Calculations on Y2AsPO8 (I-4m2) with WC (remark: doubtful: it includes the strain energy of another functional's geometry) yield an energy of mixing from YAsO4 and YPO4 in the I41/amd structure of 6.186 meV/atom.